Task: estimate the HSE06-D3(BJ)//r2SCAN+rVV10 result for the etch step (*Ge)(*Si)(*SiCl)GeCl + Cl2(g) → (*Ge)(*Si)GeCl2 + *SiCl2 (Cl2 breaking the Ge-Si dimer bond) on Si0.5Ge0.5(100)-(2×1), with one Cl on each dimer atom (at the Ge that starts bonded to Cl at 2.16, Si at 2.41, Si at 2.47 and Ge at 2.44 Å, whose 2.47 Å bond breaks, 1.22 nm² cell) (remark: a state is metallic, and so sensitive to the k-mesh; its electronic state is in doubt; its k-points omit Γ, so the gap may be too wide; one random arrangement of the alloy).
Answer: theoretical Eg of the thin slab at the TS, surface states included 0.00 eV

Task: estimate the r2SCAN-D4/SMD//B3LYP-D4 result for HCl + Ge(OH)₂(GeH₃)(OGeH₃) → GeH₃(OH) + GeCl(OH)₂(GeH₃) (in water) (pure water as a continuum only, non-dissociated solutes at 1 mol/L) (remark: checked against only a few measurements).
Answer: Gibbs free energy change for the reaction at 25 °C -41.2 kJ mol⁻¹